First-principles data

HSE06 gives the Au3Sb2 (010) surface (Ibam) (22.7 Å thick film) (remark: doubtful: it includes the strain energy of another functional's geometry) a surface formation energy of 0.40 J/m². SevenNet-l3i5 (machine-learned potential) predicts that the (100) surface of Ba3Sr2Pt (Immm) (8.8 Å film) has a surface formation energy of 0.16 J/m². r2SCAN+SOC gives the AgPt2Mg6 (10-10) surface (P-3m1) (8.0 Å thick film) (remark: doubtful: it includes the strain energy of another functional's geometry) a surface formation energy of 1.13 J/m². PBEsol+D3 predicts that the Zn2Hg2MgTe5 (100) surface (I-4m2) (4.5 Å thick film) (remark: doubtful: it includes the strain energy of another functional's geometry) has a surface formation energy of 0.40 J/m². HSE06 gives the Sn2SrRb2Se4 (010) surface (C2/m) (8.4 Å thick film) a surface formation energy of 0.24 J/m². BEEF-vdW gives the (001) surface of Y4CTe2 (C2/m) (14.6 Å film) (remark: doubtful: it includes the strain energy of another functional's geometry) a surface formation energy of 0.54 J/m². MS-PBEl gives the nickel bismuthide (100) surface (Cmcm) (9.2 Å thick film) (remark: doubtful: it includes the strain energy of another functional's geometry) a surface formation energy of 0.77 J/m². r2SCAN predicts that the (100) surface of UBi2 (P4/nmm) (4.4 Å film) (remark: not the ground state; doubtful: it includes the strain energy of another functional's geometry) has a surface formation energy of 0.62 J/m². r2SCAN predicts that the Sn2Ca6O (111) surface (Fm-3m) (16.9 Å thick film) has a surface formation energy of 0.94 J/m². PBEsol gives the CrTa3 (110) surface (P4/mmm) (6.7 Å thick film) a surface formation energy of 2.81 J/m². LDA (VWN) predicts that the rock-salt lithium iodide (110) surface (4.2 Å thick film) (remark: doubtful: it includes the strain energy of another functional's geometry) has a surface formation energy of 0.22 J/m². LDA predicts that the ordered AlP0.5As0.5 (100) surface (Pmn21) (7.9 Å thick film) (remark: doubtful: it includes the strain energy of another functional's geometry) has a surface formation energy of 0.88 J/m². PBEsol+D3(BJ) predicts that the (11-20) surface of In4P3As (P3m1) (10.5 Å film) (remark: doubtful: it includes the strain energy of another functional's geometry) has a surface formation energy of 0.84 J/m². PBEsol gives the AlTaB (100) surface (Cmcm) (8.2 Å thick film) a surface formation energy of 3.12 J/m². PBEsol gives the Sn2Ge3SeTe4 (100) surface (Imm2) (8.4 Å thick film) a surface formation energy of 0.27 J/m². SevenNet-0 (machine-learned potential) predicts that the (001) surface of BaLa2SnO6 (P21/c) (17.4 Å film) has a surface formation energy of 0.97 J/m². MACE-MPA-0 (machine-learned potential) gives the InPt2Ca2 (100) surface (C2/c) (19.3 Å thick film) a surface formation energy of 0.85 J/m². MS0 predicts that the (100) surface of BeZn2Te3 (Imm2) (10.4 Å film) (remark: doubtful: it includes the strain energy of another functional's geometry) has a surface formation energy of 0.33 J/m². r2SCAN predicts that the B20 GaPd (001) surface (9.8 Å thick film) has a surface formation energy of 1.18 J/m². r2SCAN gives the PdCoTi2 (110) surface (P4/mmm) (9.9 Å thick film) (remark: doubtful) a surface formation energy of 1.93 J/m². r2SCAN+rVV10 gives the (100) surface of VCr7 (I4/mmm) (8.0 Å film) a surface formation energy of 3.86 J/m². PET-OMat-S (machine-learned potential) gives the Ga6CrLa2 (110) surface (Fm-3m) (9.4 Å thick film) (remark: not the ground state) a surface formation energy of 1.08 J/m². LDA gives the (100) surface of Hf2Ni2Au (P4/mbm) (6.9 Å film) (remark: doubtful: it includes the strain energy of another functional's geometry) a surface formation energy of 2.39 J/m². MACE-MPA-0 (machine-learned potential) predicts that the (110) surface of SnHgS2 (P-1) (9.2 Å film) has a surface formation energy of 0.16 J/m².